{"compound": "intact Zn–O bond close to the interface between amorphous SiO2 and the amorphous InGaZnO4 beneath it (model 2)", "system": "0.1 Å into the amorphous SiO2 from interface 1, total charge 0, reaction: Zn-O + H2O → Zn-OH + H-O", "method": "RPBE", "remark": "one path at one site in one model; the start is hardly a minimum; not checked against measurements", "EIS relative to neutral site + H2O(g) [eV]": 1.30}
{"compound": "an O vacancy near the interface of monoclinic HfO2(001) on amorphous SiO2", "system": "6.0 Å into the amorphous SiO2 from interface 1, total charge 0, reaction: Si-Si + H2O → Si-OH + H-Si", "method": "r2SCAN+rVV10", "remark": "one path at one site in one model; may include a change elsewhere in the stack; not checked against measurements", "EIS relative to neutral site + H2O(g) [eV]": -0.43, "transition-state energy, ETS, with the bare neutral site and H2O in the gas phase as the energy zero [eV]": 1.37, "final-state energy relative to the isolated neutral site and gas-phase H2O [eV]": -1.08}
{"compound": "regular Hf-O bond near the interface of amorphous HfO2 on monolayer WSe2", "system": "2.4 Å into the amorphous HfO2 from interface 1, total charge 0, reaction: Hf-O + H2O → Hf-OH + H-O", "method": "HSE06+D3(BJ)", "remark": "one path at one site in one model; not checked against measurements", "EIS relative to neutral site + H2O(g) [eV]": -0.81, "transition-state energy, ETS, with the bare neutral site and H2O in the gas phase as the energy zero [eV]": 0.23}
{"compound": "regular As-As bond near the Al2O3/As-terminated In0.5Ga0.5As(001) interface", "system": "1.2 Å into the In0.5Ga0.5As from interface 2, the lower As-terminated (001) face of In0.5Ga0.5As against Al2O3, total charge 0, reaction: As-As + H2O → As-OH + H-As", "method": "HISS", "remark": "one path at one site in one model; an end point may not be fully relaxed; the path dips below its start; not checked against measurements", "EIS relative to neutral site + H2O(g) [eV]": -0.04}
{"compound": "regular Ga-O bond near the a-Al2O3/a-In3GaZn2O8 interface", "system": "0.4 Å into the amorphous Al2O3 from interface 1, total charge 0, reaction: Ga-O + H2O → Ga-OH + H-O", "method": "HISS", "remark": "one path at one site in one model; not checked against measurements", "EIS relative to neutral site + H2O(g) [eV]": -0.06, "transition-state energy, ETS, with the bare neutral site and H2O in the gas phase as the energy zero [eV]": 0.75}
{"compound": "regular Si-O bond near the interface of SiO2 on Si(001)", "system": "0.7 Å into the amorphous SiO2 from interface 1, total charge 0, reaction: among the atoms of Si-O + H2O, a step that breaks O-H and forms Si-O and O-H", "method": "RPBE", "remark": "one path at one site in one model; the reactants have a lower arrangement; not checked against measurements", "EIS relative to neutral site + H2O(g) [eV]": 0.97}
{"compound": "an O vacancy near the interface of nitrided SiO2 on the polar faces of 4H-SiC", "system": "0.4 Å into the amorphous SiO2 from interface 1, the Si face, (0001), of 4H-SiC against nitrided SiO2, total charge 0, reaction: Si-Si + H2O → Si-OH + H-Si", "method": "HISS", "remark": "one path at one site in one model; may include a change elsewhere in the stack; not checked against measurements", "EIS relative to neutral site + H2O(g) [eV]": -0.10, "transition-state energy, ETS, with the bare neutral site and H2O in the gas phase as the energy zero [eV]": 0.97, "final-state energy relative to the isolated neutral site and gas-phase H2O [eV]": -1.12}
{"compound": "V_O near the Si4O5N2/Si(001) interface", "system": "4.7 Å into the amorphous Si4O5N2 from interface 1, total charge 0, reaction: among the atoms of Si-Si + H2O, a step that breaks O-H and forms Si-H", "method": "HSE06", "remark": "one path at one site in one model; may include a change elsewhere in the stack; not checked against measurements", "EIS relative to neutral site + H2O(g) [eV]": 0.13, "final-state energy relative to the isolated neutral site and gas-phase H2O [eV]": -3.20}
{"compound": "regular Ge-Ge bond near the nitrogen-incorporated GeO2/Ge(001) interface", "system": "1.1 Å into the Ge from interface 2, total charge 0, reaction: among the atoms of Ge-Ge + H2O, a step that breaks Ge-Ge and O-H and forms Ge-H and Ge-H", "method": "HSE06", "remark": "one path at one site in one model; not checked against measurements", "EIS relative to neutral site + H2O(g) [eV]": 0.24, "final-state energy relative to the isolated neutral site and gas-phase H2O [eV]": 1.29}
{"compound": "regular Al-O bond near the a-Al2O3/a-SiO2 interface", "system": "0.6 Å into the amorphous Al2O3 from interface 1, total charge 0, reaction: Al-O + H2O → Al-OH + H-O", "method": "r2SCAN+rVV10", "remark": "one path at one site in one model; the bonds that change differ from those named; an end point may not be fully relaxed; not checked against measurements", "EIS relative to neutral site + H2O(g) [eV]": -1.41}
{"compound": "O vacancy in the interfacial region of orthorhombic Hf0.5Zr0.5O2(100) on amorphous SiO2", "system": "5.0 Å into the amorphous SiO2 from interface 1, total charge 0, reaction: Si-Si + H2O → Si-OH + H-Si", "method": "r2SCAN", "remark": "one path at one site in one model; may include a change elsewhere in the stack; the start differs between HSE06 and r2SCAN; not checked against measurements", "EIS relative to neutral site + H2O(g) [eV]": -0.38}
{"compound": "regular Ga-O bond near the a-HfO2/a-InGa3Zn2O8 interface", "system": "1.6 Å into the amorphous InGa3Zn2O8 from interface 2, total charge 0, reaction: Ga-O + H2O → Ga-OH + H-O", "method": "r2SCAN", "remark": "one path at one site in one model; not checked against measurements", "EIS relative to neutral site + H2O(g) [eV]": -0.44, "transition-state energy, ETS, with the bare neutral site and H2O in the gas phase as the energy zero [eV]": 1.83, "final-state energy relative to the isolated neutral site and gas-phase H2O [eV]": -0.28}
{"compound": "a regular Hf-O bond near the interface of amorphous HfO2 on amorphous In2O3", "system": "1.5 Å into the amorphous HfO2 from interface 2, total charge 0, reaction: Hf-O + H2O → Hf-OH + H-O", "method": "r2SCAN", "remark": "one path at one site in one model; the bonds that change differ from those named; not checked against measurements", "EIS relative to neutral site + H2O(g) [eV]": -0.25, "transition-state energy, ETS, with the bare neutral site and H2O in the gas phase as the energy zero [eV]": 0.51, "final-state energy relative to the isolated neutral site and gas-phase H2O [eV]": 0.19}
{"compound": "regular Hf-O bond near the interface of HfO2/nitrided SiO2 on Si(001)", "system": "1.1 Å into the amorphous SiO2 from interface 2, the first interface of SiO2 with HfO2, total charge 0, reaction: Hf-O + H2O → Hf-OH + H-O", "method": "r2SCAN+rVV10", "remark": "one path at one site in one model; not checked against measurements", "EIS relative to neutral site + H2O(g) [eV]": -0.62, "transition-state energy, ETS, with the bare neutral site and H2O in the gas phase as the energy zero [eV]": 1.46}
{"compound": "vacant O site near the interface of SiO2 on the (001) surface of Si0.75Ge0.25 strained to Si", "system": "2.0 Å into the amorphous SiO2 from interface 1, total charge 0, reaction: Si-Si + H2O → Si-OH + H-Si", "method": "r2SCAN", "remark": "one path at one site in one model; not checked against measurements", "EIS relative to neutral site + H2O(g) [eV]": -0.19, "transition-state energy, ETS, with the bare neutral site and H2O in the gas phase as the energy zero [eV]": 0.88, "final-state energy relative to the isolated neutral site and gas-phase H2O [eV]": -1.32}
{"compound": "regular Al-Sn bond near the interface of amorphous Al2O3 on SnO(001)", "system": "0.7 Å into the SnO from interface 1, total charge 0, reaction: Al-Sn + H2O → Al-OH + H-Sn", "method": "HSE06+D3(BJ)", "remark": "one path at one site in one model; an end point may not be fully relaxed; the reactants have a lower arrangement; not checked against measurements", "EIS relative to neutral site + H2O(g) [eV]": -0.49}
{"compound": "O vacancy near the interface of SiO2 on relaxed Si0.25Ge0.75(001)", "system": "0.1 Å into the Si0.25Ge0.75 from interface 1, total charge 0, reaction: Si-Si + H2O → Si-OH + H-Si", "method": "HISS", "remark": "one path at one site in one model; not checked against measurements", "EIS relative to neutral site + H2O(g) [eV]": 0.06, "transition-state energy, ETS, with the bare neutral site and H2O in the gas phase as the energy zero [eV]": 2.48, "final-state energy relative to the isolated neutral site and gas-phase H2O [eV]": 0.27}
{"compound": "regular Si-O bond near the interface of SiO2 on the polar faces of GaN", "system": "1.3 Å into the amorphous SiO2 from interface 1, the Ga face, (0001), of GaN against SiO2, total charge 0, reaction: Si-O + H2O → Si-OH + H-O", "method": "HISS", "remark": "one path at one site in one model; an end point may not be fully relaxed; not checked against measurements", "EIS relative to neutral site + H2O(g) [eV]": -1.42}
{"compound": "regular Zn-O bond near the a-HfO2/a-InGaZn4O7 interface", "system": "0.2 Å into the amorphous HfO2 from interface 1, total charge 0, reaction: among the atoms of Zn-O + H2O, a step that breaks O-Hf and O-H and forms Ga-O, Zn-O, Zn-O, O-Hf and O-H", "method": "r2SCAN+rVV10", "remark": "one path at one site in one model; not checked against measurements", "EIS relative to neutral site + H2O(g) [eV]": -0.57}
{"compound": "regular Si-N bond near the interface of Si3N4 on Si(001)", "system": "0.5 Å into the Si from interface 1, total charge 0, reaction: Si-N + H2O → Si-OH + H-N", "method": "r2SCAN+rVV10", "remark": "one path at one site in one model; the start is hardly a minimum; not checked against measurements", "EIS relative to neutral site + H2O(g) [eV]": 0.41}
{"compound": "regular Zn-O bond near the a-Al2O3/a-InGaZn4O7 interface", "system": "0.2 Å into the amorphous Al2O3 from interface 1, total charge 0, reaction: Zn-O + H2O → Zn-OH + H-O", "method": "r2SCAN+rVV10", "remark": "one path at one site in one model; not checked against measurements", "EIS relative to neutral site + H2O(g) [eV]": 0.11, "transition-state energy, ETS, with the bare neutral site and H2O in the gas phase as the energy zero [eV]": 1.50, "final-state energy relative to the isolated neutral site and gas-phase H2O [eV]": 0.21}
{"compound": "a regular Al-O bond near the interface of Al2O3 on Ga-terminated GaAs(001)", "system": "1.2 Å into the amorphous Al2O3 from interface 1, the upper cation-terminated (001) face of GaAs against Al2O3, total charge 0, reaction: Al-O + H2O → Al-OH + H-O", "method": "r2SCAN", "remark": "one path at one site in one model; not checked against measurements", "EIS relative to neutral site + H2O(g) [eV]": -0.61, "transition-state energy, ETS, with the bare neutral site and H2O in the gas phase as the energy zero [eV]": 0.42, "final-state energy relative to the isolated neutral site and gas-phase H2O [eV]": 0.33}
{"compound": "V_O near the interface of HfO2/SiO2 on Si0.75Ge0.25(001) pseudomorphically strained to Si", "system": "0.3 Å into the Si0.75Ge0.25 from interface 1, the upper (001) face of Si0.75Ge0.25 against SiO2, total charge 0, reaction: Si-Si + H2O → Si-OH + H-Si", "method": "HISS", "remark": "one path at one site in one model; not checked against measurements", "EIS relative to neutral site + H2O(g) [eV]": -1.58, "transition-state energy, ETS, with the bare neutral site and H2O in the gas phase as the energy zero [eV]": 1.95, "final-state energy relative to the isolated neutral site and gas-phase H2O [eV]": 0.03}